DFT results

PBEsol on HSE06 geometries run on ferroelectric orthorhombic hafnium oxide, substitutional carbon on the oxygen site neighboring a missing oxygen atom, charge +1, spin 1/2, on the O site with 4 Hf at a mean 2.18 Å and the O site with 4 Hf at a mean 2.18 Å, about C1 symmetry, nucleus: Hf with 6 O at 2.06 to 2.25 Å and 1 C at 2.32 Å, 2.32 Å from the atom with the most spin (remark: this charge is never the stable one; the electron may be partly the host's own; the isotropic part lacks core polarization) finished: isotropic hyperfine coupling constant of ¹⁷⁷Hf = 56.8 MHz, axial part (A∥ − A_iso)/2 of the ¹⁷⁷Hf hyperfine tensor = 6.28 MHz